First-principles data

HfTi3N4 [Cmmm], O substituting for N (next to 1 Hf and 5 Ti), 12.5% O | DFT (r2SCAN) | lattice constant a 6.118 Å | b lattice parameter 8.648 Å | lattice parameter c 3.070 Å | average nearest-neighbor distance at the 6-coordinate dopant site 2.269 Å | relative variation of the volume per atom 0.694 %
MgZnO2 [Ama2], In substituting for Zn (site 1 of 2), 1 in 8 | DFT (PBE) | lattice constant a 6.633 Å | b lattice parameter 8.003 Å | lattice parameter c 7.937 Å | average nearest-neighbor distance at the 4-coordinate dopant site 2.128 Å | relative variation of the volume per atom 2.657 %
KS [P6̄2m] | DFT (PBE) | lattice constant a 8.563 Å | lattice parameter c 5.901 Å [observed: a = 8.49, c = 5.84 Å (Na2O2 type, X-ray diffraction)]
Zr₃SiO₈ [P4̄3m] | DFT (r2SCAN) | lattice constant a 5.031 Å | volumetric mass density 5.604 g/cm³ | avg. NN distance rNN 1.904 Å | mean interatomic distance between zirconium and its 4 nearest neighbouring atoms 2.069 Å
alpha-Li₃N, Mg_Li center (2-fold site), +1% biaxial strain in the (0001) plane, 1/24 doping | DFT (PBEsol) | lattice constant a 3.645 Å | lattice parameter c 3.890 Å | average nearest-neighbor distance at the 2-coordinate dopant site 1.979 Å | relative variation of the volume per atom 1.153 %
ordered CdS₀.₂Te₀.₈ [R3m] | DFT (LDA) | lattice constant a 4.452 Å | lattice parameter c 54.52 Å | volumetric mass density 5.879 g/cm³ | avg. NN distance rNN 2.694 Å | closest atom–atom distance 2.499 Å
InTe [P63/mmc] | r²SCAN+D3(BJ) | lattice constant a 4.313 Å | lattice parameter c 18.02 Å
Nb2C [P-3m1], B substituting for C, under -1% of biaxial strain in the (0001) plane, 1 in 9 | DFT (PBEsol) | lattice constant a 3.079 Å | lattice parameter c 4.986 Å | average nearest-neighbor distance at the 6-coordinate dopant site 2.208 Å | relative variation of the volume per atom 0.220 %
rock salt PbS, Cl_S center, 1 in every 16 substituted | DFT (PBE) | lattice constant a 6.025 Å | average nearest-neighbor distance at the 6-coordinate dopant site 3.138 Å | relative variation of the volume per atom 0.847 %
Ti₂ZrN₃ [I4/mmm], Na_Ti center, 1 in every 10 substituted | DFT (PBEsol) | lattice constant a 3.087 Å | lattice parameter c 13.07 Å | average nearest-neighbor distance at the 6-coordinate dopant site 2.272 Å | relative variation of the volume per atom 0.897 %
Cu₂S, (001)-oriented slab, film thickness ~8 Å | DFT (PBEsol) | lattice constant a 5.707 Å | b lattice parameter 5.707 Å | avg. NN distance rNN 2.202 Å | vertical height h between the lowest and highest atoms 6.422 Å
In₆Al₂N₇As [Cm] | DFT (PBE) | lattice constant a 24.33 Å | b lattice parameter 3.515 Å | lattice parameter c 6.169 Å
Pd₂Au₃, (100)-oriented slab, ~8 Å slab cut parallel to the {211} planes of the cubic parent structure | DFT (PBEsol) | lattice constant a 2.863 Å | b lattice parameter 6.945 Å | avg. NN distance rNN 2.743 Å | vertical height h between the lowest and highest atoms 6.976 Å
ordered Sn₀.₁₂₅Si₀.₃₇₅Ge₀.₅ [P3m1] | DFT (LDA) | lattice constant a 3.967 Å | lattice parameter c 13.13 Å
WMoSe₃S, 2D form | DFT (PBE) | lattice constant a 3.287 Å | b lattice parameter 5.686 Å | avg. NN distance rNN 2.477 Å | vertical height h between the lowest and highest atoms 3.401 Å | mean interatomic distance between sulfur and its 3 nearest neighbouring atoms 2.417 Å
Ge7Si5 [P3m1] | DFT (r2SCAN) | lattice constant a 3.918 Å | lattice parameter c 19.44 Å
CoPtNi [Imm2] | DFT (PBE) | lattice constant a 2.651 Å | b lattice parameter 3.638 Å | lattice parameter c 7.864 Å | volumetric mass density 13.69 g/cm³ | avg. NN distance rNN 2.571 Å | closest atom–atom distance 2.568 Å
HfTaSe3Te [Pm], Y substituting for Hf (next to 6 Se), 12.5% Y | r²SCAN+D3(BJ) (remark: doubtful: the cells may differ in a second way, such as a distortion that only some of them made, so their differences needn't come from the stated change) | lattice constant a 6.416 Å | b lattice parameter 3.668 Å | lattice parameter c 12.78 Å | relative variation of the volume per atom 1.799 %
ordered GaTe₀.₅S₀.₅ [P6̄m2] | PBE+D3(BJ) | lattice constant a 3.849 Å | lattice parameter c 16.00 Å | volumetric mass density 4.838 g/cm³ | avg. NN distance rNN 2.472 Å | mean interatomic distance between sulfur and its 3 nearest neighbouring atoms 2.421 Å
Ti2N2ClBr [R3m] | PBE+D3(BJ) | lattice constant a 3.397 Å | lattice parameter c 27.56 Å | volumetric mass density 4.324 g/cm³ | avg. NN distance rNN 2.227 Å | average interlayer spacing 9.187 Å
H2CoO2 [C2/m] | rVV10 | lattice constant a 5.669 Å | b lattice parameter 3.153 Å | lattice parameter c 4.578 Å
Mo₂S₂SeTe [P3m1] | PBE+D3(BJ) | lattice constant a 3.265 Å | lattice parameter c 12.66 Å
2H-SiC [P63mc], under +1.5% of biaxial strain in the (0001) plane | DFT (PBE) | lattice constant a 3.136 Å | lattice parameter c 5.072 Å [observed: unstrained SiC (2H, P63mc): a = 3.076, c = 5.048 Å]
La₃CuGeSe₇ [P6₃], P_Se center (site 1 of 3), 1 in every 14 substituted | DFT (PBEsol) | lattice constant a 10.56 Å | lattice parameter c 6.085 Å | average distance from the dopant atom to the nearest neighboring atom 2.226 Å | relative variation of the volume per atom -1.281 %